Simulation summary

hexagonal InN, O substitutional on N, 1/18 substitution / MACE-MPA-0 (machine-learned potential) / energy of substitution -2.74 eV
rhombohedral Sb$_{2}$Te$_{3}$ [R$\bar{3}$m, No. 166], Se substitutional on Te (3-fold site), 1/21 substitution / PET-OMAD-S (machine-learned potential) (remark: doubtful: it includes the strain energy of another functional's geometry) / energy of substitution -0.13 eV
Cd$_{2}$HgS$_{3}$ [Imm2, No. 44], Al substitutional on Cd, -0.75% biaxial strain in the (001) plane, 1/10 doping / GGA-PBEsol / energy of substitution -0.56 eV
ordered Zr$_{0.5}$Ti$_{0.5}$SeTe [Pm, No. 6], P substitutional on Se (next to 2 Ti and 1 Zr), 1/8 substitution / optB88-vdW (remark: doubtful: it includes the strain energy of another functional's geometry) / energy of substitution 1.27 eV
PtNi$_{3}$Ge$_{2}$Si$_{2}$ [Amm2, No. 38], Zn substitutional on Ni (10-fold site), 1/12 substitution / GGA-PBE / energy of substitution 1.76 eV
monoclinic HfO2 [P21/c], Zr substituting for Hf, 1 in 8 / GGA-PBE (remark: doubtful) / energy of substitution 0.12 eV
K$_{2}$O [P$\bar{3}$, No. 147], N substitutional on O (6-fold site), 1/9 substitution / GGA-PBE (remark: doubtful) / energy of substitution 5.13 eV
CdI2-type HfSe$_{2}$, Lu substitutional on Hf, 1/9 substitution / PET-OMat-S+D3(BJ) (machine-learned potential) / energy of substitution -0.31 eV